First-principles data

With r2SCAN on HSE06 geometries, we obtain for Ca on Hf's site next to Nb on Hf's site in monoclinic HfO2 (P21/c) (charge -2, spin 1/2, about C1 symmetry, nucleus: Hf with 7 O at 2.06 to 2.26 Å, 3.44 Å from the atom with the most spin) (remark: hardly checked against measurements for such a metal; the isotropic part lacks core polarization) a ¹⁷⁷Hf isotropic hyperfine parameter a_iso of 8.38 MHz and an axial part (A∥ − A_iso)/2 of the ¹⁷⁷Hf hyperfine tensor of -0.19 MHz.
With r2SCAN on HSE06 geometries, we obtain for yttrium substituting for zirconium complexed with yttrium substituting for hafnium in ordered Hf0.5Zr0.5O2 (Pc) (polar orthorhombic phase, Hf and Zr in alternate (001) planes, charge -1, spin 1/2, about C1 symmetry, nucleus: Hf with 7 O at 2.06 to 2.22 Å, 2.12 Å from the atom with the most spin) (remark: this charge is never the stable one; the isotropic part lacks core polarization) a ¹⁷⁷Hf isotropic hyperfine parameter a_iso of -18.0 MHz and an axial part (A∥ − A_iso)/2 of the ¹⁷⁷Hf hyperfine tensor of -0.56 MHz.
With DFT-HSE06, we obtain for La on Hf's site next to a vacancy of O in HfSiO4 (I41/amd) (charge 0, spin 1/2, about Cs symmetry, nucleus: Hf with 8 O at 2.09 to 2.27 Å, 3.62 Å from the atom with the most spin) (remark: this charge is never the stable one; the isotropic part lacks core polarization) a ¹⁷⁷Hf isotropic hyperfine parameter a_iso of 24.8 MHz and an axial part (A∥ − A_iso)/2 of the ¹⁷⁷Hf hyperfine tensor of 2.08 MHz.